Calculated properties

formula  space group  system  theory  remark  ionization potential [eV]
WMoS<sub>2</sub>Te<sub>2</sub>  -  Se-for-S substitution (next to 1 Mo and 2 W) in a sheet, 1 in 12  HSE  doubtful  4.80
trigonal TaAlN<sub>2</sub>  P3m1  (11-20) slab, 4.7 Å film  HSEsol  -  3.49
tetragonal Cs<sub>2</sub>CuBrCl<sub>6</sub>  I4/mmm  (1 0 0) slab, 3.7 Å film  GGA-PBEsol  -  6.04
trigonal PtSeTe  P-3m1  2D sheet, 1 layer  r²SCAN  -  5.14
tetragonal nickel antimonate  P4<sub>2</sub>/mnm  (1 0 0) slab, 9.3 Å film  r²SCAN  -  7.48
monoclinic LaPbO<sub>2</sub>Cl  P2<sub>1</sub>/m  (0 1 0) slab, 8.2 Å film  HSE12  -  5.85
orthorhombic sodium tetrafluoroaluminate  Cmcm  (1 1 0) slab, 7.1 Å film  vdW-DF-cx  -  8.07
K2S2O5  P21/m  (010) surface, 9.2 Å film  GGA-PBEsol  -  5.72
monoclinic scandium tantalate  P2<sub>1</sub>  (0 0 1) slab, 15.4 Å film  GGA-PBEsol  -  4.50
rhombohedral Mg<sub>2</sub>SeTe  R-3m  (11-20) slab, 10.0 Å film  MS0  -  4.83
tetragonal Fr<sub>2</sub>AgAuCl<sub>6</sub>  I4/mmm  (1 0 0) slab, 3.6 Å film  HISS  -  7.59
orthorhombic VBiO<sub>3</sub>  Pnma  (1 0 0) slab, 11.2 Å film  HSE12  doubtful: this k-mesh is coarse for a metal  5.41
monoclinic BiSb<sub>3</sub>S<sub>3</sub>Te<sub>3</sub>  Pm  2D sheet, 1 layer  LDA  doubtful  5.46
Ba4N2HBr  R-3m  (11-20) surface, 4.0 Å film  r²SCAN  -  2.19
monoclinic Bi<sub>2</sub>Sb<sub>4</sub>S<sub>3</sub>Te<sub>6</sub>  Cm  2D sheet, 2 layers  HLE16  doubtful  6.37
tetragonal Ba<sub>2</sub>SeTe  P4/mmm  (1 1 0) slab, 13.5 Å film  optB86b-vdW  -  4.50
monoclinic Pb<sub>4</sub>Se<sub>3</sub>Te  P2<sub>1</sub>/m  (0 0 1) slab, 10.1 Å film  BLYP  -  4.42
tetragonal In<sub>2</sub>Ga<sub>2</sub>BAs<sub>5</sub>  I-4m2  (1 0 0) slab, 4.0 Å film  optB88-vdW  -  4.69
tetragonal Sr<sub>2</sub>Ca<sub>2</sub>SbBiO  I4mm  (1 0 0) slab, 9.5 Å film  HSE  -  2.84
monoclinic In<sub>5</sub>P<sub>4</sub>Sb  Cm  (0 1 0) slab, 6.4 Å film  r²SCAN+D3(BJ)-ATM  -  5.24
monoclinic In<sub>3</sub>Ga<sub>2</sub>As<sub>5</sub>  C2  (1 0 0) slab, 18.7 Å film  LDA  -  4.57
monoclinic W<sub>2</sub>S<sub>3</sub>Te  P2/m  2D sheet, 3 layers  r²SCAN+D3(BJ)-ATM+SOC  doubtful  4.39
cubic NaMoF<sub>6</sub>  Fm-3m  (0 0 1) slab, 8.3 Å film  SCAN+rVV10  -  6.24
tetragonal rubidium hexabromotellurate  I4/m  (1 0 1) slab, 12.4 Å film  TASK  -  6.33
monoclinic silver nickelate  C2/c  (0 0 1) slab, 7.4 Å film  HSE12  doubtful: this k-mesh is coarse for a metal  6.34
trigonal CdHgSSe  P3m1  (11-20) slab, 8.5 Å film  HSEsol  -  6.31
Bi<sub>3</sub>SbS<sub>6</sub>  -  thin film exposing the (110) face, about 8 Å thick (on the ordered crystal's own axes)  GGA-PBEsol  -  5.16
Cd2ZnSeTe2  Cm  (010) surface, 6.6 Å film  r²SCAN  -  5.63
hollandite-type manganese dioxide  -  (1 1 0) slab, 13.7 Å film  r²SCAN  not the ground state  7.38
orthorhombic boron monoselenide  Fmm2  2D sheet, 2 layers  HISS  doubtful: the result may owe much to the strain of another method's geometry  6.26
BeSnSb2  I-42d  (110) surface, 10.7 Å film  v2-sregTM  -  4.69
rhombohedral Zn<sub>5</sub>SSe<sub>3</sub>Te  R3m  (11-20) slab, 8.0 Å film  GAM  -  5.49